Simulation summary

Task: estimate the rev-vdW-DF2 result for the band of the Si-N stretch of NH2 bonded to Si (2 modes per cell) at the reacting site after the step N-H* + Si(nPr)Cl3 → N-Si(nPr)Cl2* + HCl on β-Si3N4(0001) with 6.0 NH2 and 6.0 NH per nm² (1.5 nm² cell) (remark: such values missed their lab check in r2SCAN+rVV10; the product may have lower forms).
Answer: harmonic band position averaged over modes with intensities as weights 816 cm⁻¹

Task: estimate the PBEsol result for the band of the bend of OH bonded to two Hf (the 3rd highest in wavenumber of 4 such; 2 modes per cell) at the reacting site before the step O-H* + (O)2HfCl2* → (O)3HfCl* + HCl (earlier: HfCl4 binds at O-H and loses Cl as HCl, then the grafted group loses Cl as HCl to another O-H; one surface proton had also moved) on hydroxylated monoclinic HfO2(001) slab carrying 7.6 bridging OH groups per square nanometer (1.1 nm² cell) (remark: such values missed their lab check in r2SCAN+rVV10).
Answer: harmonic band position averaged over modes with intensities as weights 722 cm⁻¹

Task: estimate the rev-vdW-DF2 result for the band of the rock of CH3 bonded to C (mixed with the bend of CH bonded to two C and Ru; 2 modes per cell) at the reacting site after the step Ru(EtCp)2 → C14H17Ru* + H* (Ru(EtCp)2 dissociates at a C-H bond of an ethyl's CH3) on bare Ir(111) (1.0 nm² cell) (remark: such values missed their lab check in r2SCAN+rVV10; the product may have lower forms).
Answer: harmonic band position averaged over modes with intensities as weights 1038 cm⁻¹

Task: estimate the PBEsol result for the band of the bend of OH bonded to Hf and Si (the lower in wavenumber of 2 such; one mode per cell) at the reacting site before the step Hf-O-H* + AlMe3 → Hf-O-AlMe2* + CH4 (earlier: HfCl4 binds at O-H and loses Cl as HCl, then H2O replaces the grafted group's Cl with OH, releasing HCl (three times)) on low-cristobalite SiO2(101) (single-silanol coverage: 4.9 nm⁻²) (1.6 nm² cell) (remark: such values missed their lab check in r2SCAN+rVV10; less sure, as it couples to atoms that were held).
Answer: vibrational frequency in the harmonic approximation 546 cm⁻¹

Task: estimate the r2SCAN+rVV10 result for the band of the bend of CH bonded to two C and Ru (the 7th highest in wavenumber of 7 such; one mode per cell) at the reacting site after the step C5H5* → C5H4* + H* (earlier: Cp is adsorbed alone) on Ru(0001) with no preadsorbed species (1.0 nm² cell) (remark: such values missed their lab check in r2SCAN+rVV10; the product may have lower forms).
Answer: vibrational frequency in the harmonic approximation 704 cm⁻¹ and harmonic frequency ω of the deuterated analog (D for H) 511 cm⁻¹

Q: What does RPBE at r2SCAN's lattice give for the Si-N pair (Si_{Ga}–N_{P}) in cubic GaP (charge 0, C3v symmetry, local vibrational mode: the 2nd highest of 2, shared by the defect's N and Si, 2-fold degenerate)?
A: The harmonic vibrational frequency (64-site supercell, single k-point) is 425 cm⁻¹.

Q: What does RPBE at r2SCAN's lattice give for Na on Zn's site next to S on O's site in wurtzite ZnO in P63mc (charge +3, C1 but nearly Cs symmetry, local vibrational mode: the 3rd highest of 6 found about its light atoms, mostly of atoms other than the defect's S, in a phonon gap) (remark: its lab check passed, but had no case like this; further local modes may be missing)?
A: The vibrational frequency in the harmonic approximation is 357 cm⁻¹.

Task: estimate the RPBE at r2SCAN's lattice result for S on Si's site in 4H-SiC in P63mc (4H polytype, charge 0, Cs symmetry, local vibrational mode: the 2nd highest of 4 found about its light atoms, mostly of atoms other than the defect's S, in a phonon gap) (remark: its lab check passed, but had no case like this).
Answer: vibrational frequency in the harmonic approximation 696 cm⁻¹